| Compound | Symmetry | Case | Theory | Remark | Electronic density of states near the Fermi level (within about 0.4 eV) [states/eV per atom] |
|---|---|---|---|---|---|
| LaCr6S8 (lanthanum chromium sulfide) | R-3, No. 148 | - | hybrid DFT (HSE06) | - | 0.368 |
| Pd-Cu compound Pd3Cu2 | C2/m, No. 12 | - | MS1 | - | 0.843 |
| CoPd2Ge5Sb3 | P1 | - | hybrid DFT (HSE06) | - | 0.290 |
| ScHf3N2 (scandium hafnium nitride) | P-3m1, No. 164 | - | vdW-DF2 | - | 0.738 |
| Sc-Cu-Bi compound Sc2Cu2Bi | P4/mbm, No. 127 | neutral copper vacancy, 30-atom supercell | DFT (PBEsol) | - | 0.597 |
| Ti4Ir7Ge6 (titanium iridium germanide) | Im-3m, No. 229 | neutral antisite germanium on the titanium sublattice, 34-atom supercell | hybrid DFT (HSE06) | doubtful: the average over energy may be far from the value at the Fermi level itself, and can even change the other way | 0.190 |
| Sc3C2Sb | P6_3/mmc, No. 194 | hafnium-on-scandium substitution (3-fold site), on 1 of 18 sublattice sites | hybrid DFT (HSE06) | doubtful: the cells may differ in a second way, such as a distortion that only some of them made, so their differences needn't come from the stated change | 0.223 |
| Ba2Au3Ge (barium gold germanide) | Pmm2, No. 25 | neutral barium vacancy (next to 8 Au and 4 Ge), 24-atom supercell | r2SCAN+D3(BJ) | - | 0.423 |
| ordered Hf0.2Ti0.8Te2 | P-3m1, No. 164 | - | HISS | - | 0.255 |
| tetragonal Cr2B | - | - | r2SCAN+rVV10 | - | 0.743 |
| Hf4Zr4CN7 | Cm, No. 8 | neutral oxygen interstitial, 48-atom supercell | HISS | - | 0.226 |
| Pd-Pt-Zn-Cd compound Pd6Pt2Zn3Cd | I4mm, No. 107 | - | DFT-LDA | - | 0.703 |